Simulation summary

Task: estimate the r2SCAN+rVV10 result for the reaction N-H* + SiH3(NEt2) → N-SiH3* + HNEt2 (first ligand exchange) on β-Si₃N₄(0001) surface with 6.0 NH₂/nm² and 6.0 NH/nm² (1.50 nm² supercell).
Answer: length of the new silicon–nitrogen bond in the reaction product 1.71 Å